First-principles data

Compound; Symmetry; Case; Functional; Remark; Result
baddeleyite (ZrO2); -; Cl_O–La_Zr complex, charge -1, spin 1/2, on the O site with 3 Zr at a mean 2.09 Å, about C1 symmetry, nucleus: Zr with 6 O at 2.05 to 2.30 Å and 1 Cl at 2.49 Å, with the most spin; HSE06; "not checked against measurements; the sign means little, as η is near 1"; "e²qQ/h (⁹¹Zr) 37.8 MHz; η_EFG 0.97"
ordered Hf0.5Zr0.5O2; #7; N_O–Sr_Hf complex, polar orthorhombic phase, Hf and Zr in alternate (001) planes, charge +2, spin 1/2, on the O site with 2 Hf and 1 Zr at a mean 2.11 Å, about C1 symmetry, nucleus: Zr with 7 O at 2.05 to 2.44 Å, 3.3 Å from the atom with the most spin; PBEsol on HSE06 geometries; -; "e²qQ/h (⁹¹Zr) -57.1 MHz; Voronoi spin population of the atom 0.009 electrons"